MgNi4O8 (R-3m) by r²SCAN+U with the gap of HSE06, with independent particles → optical constant k of the film at 365 nm 0.77, Re(ñ) of the film at 365 nm 3.74
TiSCl (No. 59) by r²SCAN+rVV10 → cell volume per atom 19.9 Å^3/atom
La2I3Cl3 (P-6), gap: HSE06, wavelength: 589, thickness: 500 by r²SCAN with independent particles and HSE06's gap → polarization anisotropy of the absorption onset 0.05 eV, optical absorption coefficient α at 589 nm 0.00 per μm, photovoltaic efficiency limit for an absorber thickness of 500 nm 0.1 %, IPA optical dielectric constant 4.42, Abbe's number 19.7
S12A7 (No. 1) by PBE0 (remark: without LO-TO splitting) → highest-frequency Γ mode without LO–TO splitting 910 cm⁻¹
KZn2(BO3)Cl2(0001) slab (No. 155), alternative termination by DFT (r2SCAN) (remark: may be polar) → surface energy 1.16 J/m²
Ba3Pd4As4 (C2/m) by DFT (r2SCAN) → phonon-limited resistivity at room temperature along the most conductive direction (r2SCAN, with any spin-orbit correction) 69.46 μΩ·cm
Ti3GeO8 (No. 10) by PBE0 → calculated Eg^dir 4.02 eV, mass density 4.74 g/cm^3, energy above the convex hull of competing phases 27 meV per atom
Fe(SeO3)F (No. 14) by r²SCAN+U → max. atomic moment 4.00 μ_B, magnetisation μ0M 0.00 T, magnetic energy difference ΔE = E_other − EFM (lowest-energy other order) -31 meV per magnetic atom
BaMg2Sb2 (No. 164) by r²SCAN's bands fitted to HSE06's (with spin-orbit coupling) → HSE06+SOC band gap of the bands used 1.14 eV
ZnTiF6 (R-3), (11-26) surface by r²SCAN+U+rVV10 → surface energy 0.62 J/m²
K2ZnTiO4 (No. 29) by hybrid DFT (HSE06) → calculated Eg^dir 5.41 eV, mass density 3.30 g/cm^3, energy above the convex hull of competing phases 0 meV per atom
rock-salt potassium hydride by hybrid DFT (HSE06) → calculated Eg 4.50 eV